Computed values

formula, space group, functional, result
Cu4GaSi3Sr2, P-4m2, DFT-r2SCAN, width of the photon-energy range with hyperbolic dispersion 0.00 eV; average interband contribution to Im(ε) in the 800–2500 nm range 24
AuC2Sc3, P6_3/mmc, DFT-HSE06, calculated band gap 0.24 eV
Pd12Au3Sb, P4/mmm, DFT-r2SCAN, Drude plasma energy ħΩ_p 4.15 eV; r.m.s. Fermi speed 3.24 ×10⁵ m/s; ρ0 × λ 11.4 ×10⁻¹⁶ Ω m²; minimum plasma frequency 3.97 eV; plasma frequency along the direction where it is highest 4.23 eV; resistivity–mean free path product along the best axis 11.1 ×10⁻¹⁶ Ω m²
In2Se4Sr, Cccm, r²SCAN+rVV10, electric field gradient (EFG) Vzz at strontium nuclei -2.19 ×10²¹ V/m²; Sr-site field-gradient asymmetry parameter 0.81; magnitude of CQ(Sr) 16.1 MHz; highest ν_NQR(Sr) 2.54 MHz; electric field gradient (EFG) Vzz at indium nuclei -7.24 ×10²¹ V/m²; In-site field-gradient asymmetry parameter 0.64